Formula; Symmetry; Case; Theory; Remark; Result
Cr4Mo3V2; P-3m1; (10-10) surface, 10.9 Å film; HSE06; -; work function Φ 4.1 eV
YPt2Ga; -; (10-10) film, about 11 Å thick (on the ordered crystal's own axes), with Ni for the outermost Pt; HSE06; -; computed band-gap energy 0.0 eV
Au4Ti; C2/m; Co substitutional on Au, 1 in 24; PET-OMat-S (machine-learned potential); -; substitution energy 0.4 eV
ZnAg2La3; P4/mmm; -; r2SCAN; -; "a-axis length 3.796 angstrom; c 11.36 angstrom; ρ 7.080 g/cm^3; mean nearest-neighbour (NN) spacing 3.269 angstrom; minimum interatomic distance 3.233 angstrom"
TaV3Cu2; Amm2; -; r2SCAN; -; computed band-gap energy 0.0 eV
Al2GaAg3; Pmmn; neutral H interstitial defect, 24-atom cell, from the pure elements; PET-OMat-S (machine-learned potential); -; E_form 0.7 eV
Al8PAs5Sb2; Pm; neutral Sb on the As site (site 4 of 5), 48-atom cell; r2SCAN; -; "average nearest-neighbor outward relaxation at the defect site 0.143 angstrom; largest host-atom relaxation distance 0.147 angstrom"
Al2Sc; P6/mmm; (11-20) surface, 8.9 Å film; HSE06; doubtful: it includes the strain energy of another functional's geometry; surface energy per unit area 1.3 J/m^2